At the r2SCAN meta-GGA level, In1 Pd14 Sb1 (P4/mmm, no. 123) shows an absorption cross section per particle volume (C<sub>abs</sub>/V) for a small sphere immersed in water, 400 to 700 nm of 18 μm²/μm³ and an absorption cross section per particle volume (C<sub>abs</sub>/V) for a small sphere immersed in water, 700 to 1350 nm of 4.0 μm²/μm³. At the r²SCAN+rVV10 level, Ag1 Hf1 Na1 Te3 (P2<sub>1</sub>/m, no. 11) shows an average Bader charge of Na of 0.87 e, an average Bader charge of Ag of 0.00 e, an average Bader charge of Hf of 1.85 e and an average Bader charge of Te of -0.90 e. According to r2SCAN meta-GGA, Cu5Al2 (Cccm) has an interband contribution to ε<sub>2</sub> at 0.5 eV of 63, an interband contribution to ε<sub>2</sub> at 0.75 eV of 28, an interband contribution to ε<sub>2</sub> at 1 eV of 17, an interband contribution to ε<sub>2</sub> at 1.25 eV of 9.5, an interband contribution to ε<sub>2</sub> at 1.5 eV of 8.0 and an interband contribution to ε<sub>2</sub> at 2 eV of 8.4. At the r²SCAN+rVV10 level, Hg4 S3 Te1 (Pmn2<sub>1</sub>, no. 31) shows an EFG tensor eigenvalue V<sub>zz</sub> for Te of 3.11 ×10²¹ V/m² and an EFG asymmetry (Te) of 0.54. At the r2SCAN meta-GGA level, Fe4 Sn6 Sr1 (Fmm2, no. 42) shows an average volume of strontium atoms by Bader partitioning of 19.2 Å³, an average volume of iron atoms by Bader partitioning of 14.0 Å³ and an average volume of tin atoms by Bader partitioning of 26.8 Å³. According to r2SCAN meta-GGA, Cr5 Si1 V6 (Immm, no. 71) has a total magnetic moment per atom of 0.08 μB per atom. At the r2SCAN meta-GGA level, Ag3 Sc1 (Pm-3n, no. 223) shows a color coordinate L* of 83, a CIELAB a* (+ red, − green) of -1, a yellowness (b*) of 17 and a metric chroma C*<sub>ab</sub> of 17. At the r2SCAN meta-GGA level, F2 O1 Se1 Y2 (P6<sub>3</sub>/m, no. 176) shows an electron effective mass of 3.10 m₀. At the r2SCAN meta-GGA level, Cs3 Cu1 F9 Na2 (P-3m1, no. 164) shows a computed E<sub>g</sub> of 0.00 eV. At the r2SCAN meta-GGA level, Cs1 Cu2 Se2 (I4/mmm, no. 139) shows a width of the hyperbolic frequency range of 0.50 eV and a mean imaginary part of the interband dielectric function from 800 to 2500 nm of 2.4. At the r²SCAN+rVV10 level, Ag1 Ca1 Cl5 Zn1 (C2/c, no. 15) shows a computed E<sub>g</sub> of 3.74 eV. At the r²SCAN+rVV10 level, Cl1 F5 N1 Re1 (P2<sub>1</sub>/m, no. 11) shows a heat of formation of -1.73 eV atom⁻¹.